Calculations on a Ga atom (bonded to 4 O; 2.50 Å from the defect) at an O vacancy holding two H (charge +2; as one H on metal and a hydroxyl; the missing O was bonded to 2 In and 1 Ga; nearest metals Ga at 1.9 Å, In at 2.1 Å, In at 2.2 Å, Ga at 3.2 Å and Ga at 3.2 Å) in amorphous In-Ga-Zn oxide (In:Ga:Zn = 1:3:2) with r2SCAN (remark: such values missed their lab check; a learned potential made the glass) yield a ⁷¹Ga NMR quadrupolar coupling parameter C_Q of -27.7 MHz and an electric-field-gradient (EFG) asymmetry η of 0.43.
Calculations on a Ga atom (bonded to 4 O; 3.68 Å from the defect) at an O vacancy holding two H (charge 0; as two H on metals; the missing O was bonded to 2 In, 1 Ga and 1 Zn; nearest metals Ga at 1.7 Å, Zn at 2.0 Å, In at 2.2 Å, In at 2.6 Å and Zn at 3.3 Å) in amorphous InGaZnO₄ quenched at 3 K/ps with HSE06 on r2SCAN geometries (remark: such values missed their lab check; a learned potential made the glass) yield a ⁷¹Ga NMR quadrupolar coupling parameter C_Q of -18.8 MHz.